First-principles data

We ran r2SCAN on monoclinic KCrP2S7 (C2, #5) and found that its magnitude of CQ(Cr) is 3.09 MHz, its max. NQR freq. (Cr) is 1.54 MHz, its P-site Vzz is 3.18 ×10²¹ V/m² and its EFG asymmetry (P) is 0.26. We ran r²SCAN+rVV10 on monoclinic La4SiTe2Se (P2/m, #10) and found that its hyperbolic spectral bandwidth Δ(ħω) is 0.00 eV and its average interband contribution to Im(ε) in the 800–2500 nm range is 6.7. We ran r2SCAN on orthorhombic ZrCoSi3 (Cmmm, #65) and found that its 450 nm reflectance is 46 %, its 550 nm reflectance is 49 %, its 633 nm reflectance is 50 % and its 650 nm reflectance is 49 %. We ran r2SCAN on tetragonal SrAu2S4 (I4_1/a, #88) and found that its splitting of the top two valence bands is 0.16 eV.